Computed values

## Bi₄Y₅S (space group I4/m, tetragonal)
hybrid DFT (HSE06) results
theoretical band gap: 0.00 eV

## MnAgZn (space group P4/nmm), (110) surface, 7.9 Å film
DFT (PBEsol) results
theoretical band gap: 0.00 eV

## Zn₃Cu₂Ta (space group P4/mmm, tetragonal)
hybrid DFT (HSE06) results
theoretical band gap: 0.00 eV

## SrGe, (001) film, ~10 Å thick, outermost Sr replaced by Ca
hybrid DFT (HSE06) results
theoretical band gap: 0.00 eV

## CdCaBaAs₂ (space group Cmc2₁, orthorhombic)
HISS results
theoretical band gap: 1.59 eV

## Ge₂O₃ (space group R3̄, rhombohedral)
mBEEF results
theoretical band gap: 3.43 eV

## CsCl-type ThSe
hybrid DFT (HSE06) results
theoretical band gap: 0.00 eV
experiment: ThSe (Fm-3m): band gap = 0 eV (a metal, no gap)

## BaAg2Zn2 (space group Fmmm)
hybrid DFT (HSE06) results
theoretical band gap: 0.00 eV

## Al₂GaPAs₂ (space group Immm, orthorhombic), (001) surface plane, 5.7-Å-thick slab
v2-sregTM results
theoretical band gap: 0.00 eV

## MnPt5 (space group Cmmm)
MGGAC results
theoretical band gap: 0.00 eV

## ZnAuYLa (space group P4mm, tetragonal), (110) surface plane, 5.1-Å-thick slab
DFT (PBEsol) results
theoretical band gap: 0.00 eV

## CuNiYLa (space group Amm2, orthorhombic), (010) surface plane, 3.8-Å-thick slab
hybrid DFT (HSE06) results
theoretical band gap: 0.00 eV

## NiBa₂Ge (space group R3m, rhombohedral)
DFT (r2SCAN) results
theoretical band gap: 0.00 eV

## SnBa₂GeO₆ (space group P2₁, monoclinic)
hybrid DFT (HSE06) results
theoretical band gap: 4.48 eV

## ZrSc₂O (space group P6₃/mmc, hexagonal), (101̄0) surface plane, 5.4-Å-thick slab
vdW-DF3-opt1 results
theoretical band gap: 0.00 eV

## BP (space group P42/mnm)
hybrid DFT (HSE06) results
theoretical band gap: 1.09 eV
experiment: BP (phase not stated): band gap = 2.1 eV (indirect, approximate)

## Cd4ZnHgTe6 (space group P1)
evGW0@r2SCAN results
theoretical band gap: 1.33 eV

## HfGe2BiO8, (100) film, about 10 Å thick, with Se for the outermost O
HISS results
theoretical band gap: 0.00 eV

## ZnSnSSe (space group R3m, rhombohedral)
rev-vdW-DF2 results
theoretical band gap: 0.84 eV

## Pd₂MgCa₂ (space group Immm, orthorhombic), (100) surface plane, 10.8-Å-thick slab
hybrid DFT (HSE06) results
theoretical band gap: 0.00 eV

## Ru₅Ti₄Si (space group P4/mmm, tetragonal), (101) surface plane, 11.9-Å-thick slab
SCAN+rVV10 results
theoretical band gap: 0.00 eV

## HfTa4Nb5 (space group P4/mmm), (101) surface, 9.7 Å film
HISS results
theoretical band gap: 0.00 eV

## Ti₂GeO₆ (space group P4₂/mnm, tetragonal), (001) surface plane, 13.2-Å-thick slab
hybrid DFT (HSE06) results
theoretical band gap: 3.04 eV

## SrCaSi4 (space group P-3m1), (11-20) surface, 5.9 Å film
DFT (PBEsol) results
theoretical band gap: 0.00 eV